beta-Si3N4 (P63/m), P on Si's site, charge -1, P relaxed off the site, like an interstitial beside a vacancy, no free-carrier scattering, averaged over directions / PBEsol (partly with r2SCAN force constants) + T-matrix and Boltzmann transport (remark: the same calculation in r2SCAN missed its lab check on dopants that give free carriers; the defect's scattering is probably a little low; this method makes the pure crystal's conductivity far too high; a defect's relative effect may be much too large) / defect density required to reduce the lattice thermal conductivity by 10% at room temperature: 9.8e+18 per cm³ / defect density required to reduce the lattice thermal conductivity by 50% at room temperature: 1.5e+20 per cm³
gas-phase reaction MoOCl → MoO + Cl / CCSD(T)//PBE0-D3(BJ) / enthalpy change for the reaction at 298 K: 462.1 kJ mol⁻¹
cyclo[CH₂CH₂CH₂CH₂CH₂CH](a) → cyclo[CH₂CH₂CH₂CH₂CHCH](a) + H(a) step on a Mo₃Si(110) slab with Si termination / rev-vdW-DF2 (remark: this method missed its lab check) / intrinsic activation energy of the surface step, from the adsorbed reactant: 1.17 eV
SiHI₃ adsorbate on Ni-terminated δ-Ni₂Si(100) (lattice axes b < a < c) / RPBE//rev-vdW-DF2 (remark: the same calculation in rev-vdW-DF2 missed its lab check on binding energies; some starts fell apart, so it may be short-lived) / adsorption Gibbs free energy ΔG_ads(T, p) at T = 200 °C and p = 10 Pa, harmonic approximation: 0.22 eV / adsorption Gibbs free energy ΔG_ads(T, p) at T = 300 °C and p = 10 Pa, harmonic approximation: 0.48 eV / adsorption Gibbs free energy ΔG_ads(T, p) at T = 400 °C and p = 10 Pa, harmonic approximation: 0.75 eV
hydroxylated wurtzite ZnO(0001), with 5.6 bridging OH per nm², after replacing 1.8 OH per nm² by Cl, 1.08 nm² cell / HSE06//r2SCAN+rVV10 (remark: a rebuilt layer, which a real surface needn't reach; the polar slab has an unscreened field) / shift of the vacuum level from the unmodified surface, relative to the potential deep in the slab: 1.45 eV
substitutional hydrogen on an oxygen site (H_O) in amorphous InGaZnO₄ / r²SCAN (remark: a learned potential made the glass; not checked against measurements; the RPA puts such levels lower in energy; leaves out sites that trap nothing; some of its traps are shallow in r2SCAN, and may ionise in a larger cell) / σ of ε(+1/-1) over sites: 0.24 eV / site-to-site variation (standard deviation) of the +1/-1 level, after any energetically favorable hop at each charge: 0.25 eV
copper (Fm-3m, #225), Ru_Cu–P_Cu defect pair, 108 atoms in the defect-free supercell / r²SCAN (remark: not checked against measurements; only an order of magnitude, with no vibrational entropy) / common logarithm of the equilibrium pair formation constant at 100 °C (pairs over the product of unbound solutes, each normalised per host atom, at infinite dilution): 6.1 / common logarithm of the equilibrium pair formation constant at 400 °C (pairs over the product of unbound solutes, each normalised per host atom, at infinite dilution): 3.9
reaction Mo((CH3)3CN)2(NH)* → Mo((CH3)3CN)(NH)* + (CH3)3CN* on Mo/N-terminated β-Mo2N(001) / harmonic transition-state theory on r2SCAN+rVV10//rev-vdW-DF2 (remark: the same calculation in rev-vdW-DF2 missed its lab check on barriers; the program warned about an electronic state) / log10 of the forward rate constant in s⁻¹ at 200 °C: 0.4 / log10 of the forward rate constant in s⁻¹ at 300 °C: 2.5 / log10 of the forward rate constant in s⁻¹ at 400 °C: 4.1 / lg(k_rev/s⁻¹) at 300 °C, site-normalised, unit coverages: 2.4
diamond cubic elemental silicon, Fᵢ–Ge_Si pair, charge +1, atom: Si with 1 F at 1.75 Å, 2 Si at 2.32 Å and 1 Ge at 2.36 Å, 1.7 Å from the defect / HSE06 ΔSCF on r2SCAN geometries (remark: such values missed their lab check; one k-point can split like atoms by about 0.3 eV; the frozen core may make Si's shifts 10 to 20% too large) / Si 2p XPS chemical shift relative to the defect-free host: 1.67 eV
Ir(211) with adsorbed Ir(CH₂CCH₂) / rev-vdW-DF2 (remark: this method missed its lab check) / formation energy with Ir(s), CH₄(g) and H₂(g) as reference states: 2.11 eV
the gas-phase reaction MoF5(NCO) → MoF5 + NCO / PBE0-D3(BJ) / R(Mo-N_LG) in the reactant, LG = leaving group: 1.910 Å / summed Wiberg-Mayer bond order to the departing ligand: 0.94 / relaxed bond force constant k_relaxed for the bond that dissociates: 389 N/m / sum of Bader atomic charges over the leaving ligand in the reactant: -0.39 e / vertical electronic dissociation energy (unrelaxed fragments): 352 kJ mol⁻¹
an isolated pair of neutral Mg and Lu atoms, lowest electronic state found, relative to the separate atoms / scalar-relativistic PBE0 (remark: not checked against measurements) / pair interaction energy at an interatomic distance of 0.25 Å: 8130.5 eV / pair interaction energy at an interatomic distance of 0.3 Å: 5181.7 eV / pair interaction energy at an interatomic distance of 0.35 Å: 3430.5 eV / pair interaction energy at an interatomic distance of 0.4 Å: 2369.6 eV / pair interaction energy at an interatomic distance of 0.45 Å: 1691.0 eV / pair interaction energy at an interatomic distance of 0.5 Å: 1230.0 eV